First-principles data

With SevenNet-0 (machine-learned potential), we obtain for the (100) surface of Ba2IrO4 [I4/mmm] (4.0 Å film) a surface energy σ of 0.50 J/m^2. With PBEsol, we obtain for the (110) surface of Ca2Ti2SnO8 [C2/m] (10.5 Å film) an ionization potential of 6.19 eV. Calculations on PuB12 [Fm-3m] with PBEsol+SOC yield a net magnetic moment μ of 0.28 μ_B/atom. With mBEEF, we obtain for a (110)-oriented GaSn$_2$Bi surface [I-42d, tetragonal] (9.1 Å film) a D(E) averaged from about 0.2 eV below to about 0.2 eV above E$_F$ of 0.191 states/eV per atom. With WC, we obtain for Y$_3$Pd$_2$Al [P4/mmm, tetragonal] a D(E) averaged from about 0.2 eV below to about 0.2 eV above E$_F$ of 0.646 states/eV per atom. With PBEsol+DMFT, we obtain for a (110)-oriented Y$_3$CoTe surface [P2$_1$/m, monoclinic] (3.5 Å film) a calculated band gap of 0.00 eV. Calculations on CuAg3Cd2Ge2Se4Te4 [P1] with r2SCAN yield a mean atomic volume of 28.3 Å³/atom. Calculations on a (0001)-oriented Au$_2$Cu$_3$ surface [R-3m, rhombohedral] (7.1 Å film) with r2SCAN (remark: doubtful) yield an E$_{vac}$ − E$_F$ of 4.74 eV. Calculations on a two-dimensional (2D) nanosheet of NbW$_2$S$_4$Te$_2$ [Cm, monoclinic] (1 layer) with HSEsol yield a D(E) averaged from about 0.2 eV below to about 0.2 eV above E$_F$ of 0.258 states/eV per atom. With HSE06, we obtain for a Sb atom occupying a Se lattice site (Sb$_{\mathrm{Se}}$) (site 1 of 3) in Be$_2$ZnSe$_3$ [Cc, monoclinic] (1 in 18) (remark: doubtful: it includes the strain energy of another functional's geometry) a substitution energy E$_{sub}$ of 3.37 eV. Calculations on the (100) facet of tetragonal Pd2HoSi2 [I4/mmm] (4.1 Å thick) with PBEsol yield a net magnetic moment μ of 0.70 μ_B/atom. Calculations on Ru substituting for Cd in stannite Cu2CdGeSe4 [I-42m] (1 in 4) with PBEsol yield a substitution energy E$_{sub}$ of 2.16 eV.